With LAK + Boltzmann transport with a constant relaxation time, we obtain for Y3Rh2Si3 in Cmcm (structure optimized with r2SCAN, axes chosen so that c > b > a) (remark: the same calculation in r2SCAN missed its lab check on Hall coefficients for a constant mean free path; the mean Hall coefficient's sign depends on the scattering that is assumed) an ordinary Hall coefficient R0 at 295 K in a weak field parallel to a (negative for electron-like carriers) of 0.585 ×10⁻¹⁰ m³/C, an ordinary RH at 295 K (H ∥ b, low-field limit, negative if electron-like) of 0.316 ×10⁻¹⁰ m³/C, an ordinary Hall coefficient R0 in the low-field limit (T = 295 K, H ∥ c, negative for electrons) of 3.54 ×10⁻¹⁰ m³/C and a low-field ordinary Hall constant at 295 K, averaged over field directions (positive if hole-like) of 1.48 ×10⁻¹⁰ m³/C. With rev-vdW-DF2, we obtain for a 2-atom Ir cluster on Si(100)-(2×1), with one H on each dimer atom (lowest form found, including any reaction with the surface) (remark: the same calculation in r2SCAN+rVV10 missed its lab check; it reacts with the surface, and a lower structure may well be missing) a per-atom dissociation energy of the supported cluster into isolated adatoms of 0.23 eV, a ΔE per atom relative to bulk metal of 1.61 eV and a cohesive energy per atom of the adsorbed cluster, including its bonding to the surface, vs. free atoms (positive = bound) of 6.10 eV.